Computed values

AlBSb2 in P3m1, No. 156 by PET-OMat-S+D3(BJ) (machine-learned potential) -> energy of formation 0.34 eV per atom
WS2, sheet, +6% uniaxial strain along a shortest lattice vector by rSCAN -> density of states within about 0.2 eV of the Fermi level 0.330 states/eV per atom
PdMg in Pm-3m, No. 221, keeping the MgAu lattice by PET-MAD-S 1.6 (machine-learned potential) (remark: without LO-TO splitting) -> top optical phonon 187 cm⁻¹
Ta3Ru2Al3 in Pmm2 by PBE -> density of states within about 0.2 eV of the Fermi level 0.558 states/eV per atom
ordered Sc0.6Al0.4N in I4/mmm, No. 139, +2.25% shear deformation between [110] and [001] by CHGNet 0.3.0 (machine-learned potential) -> energy relative to the unstrained cell 0.655 meV/atom, shear stress 1.964 GPa
Zn3P2 in P-3m1 by PBEsol+D3(BJ) (remark: doubtful: it includes the strain energy of another functional's geometry) -> energy of formation -0.04 eV per atom [measured: Zn3P2 (P42/nmc): formation enthalpy -159 kJ/mol, or -0.3296 eV/atom (298 K, relative to white phosphorus)]
VPrSi3 in P6_3/mmc, No. 194 by PBE -> volume 17.8 Å³ per atom
ordered Ga0.8In0.2N in R-3m, No. 166 by PBE+D3 -> mean electron mass 0.23 electron masses
cubic perovskite barium titanate, (001)-plane biaxial strain: -2.4% by PBE -> computed band gap 1.82 eV [measured: unstrained BaTiO3 (Pm-3m): band gap 3.41 eV (thermal gap from high-temperature equilibrium conductivity (above 600 C), conductivity minimum vs PO2)]
SnVS4, nanosheet, in-plane strain: -1%, biaxial by PBEsol -> net moment 0.10 μB per atom
Sn3Cu5 in P-6m2, No. 187 by SevenNet-l3i5 (machine-learned potential) -> volume 17.1 Å³ per atom
NbFePb2O6 in P4/mmm, No. 123 by PET-OMat-S (machine-learned potential) -> volume 13.3 Å³ per atom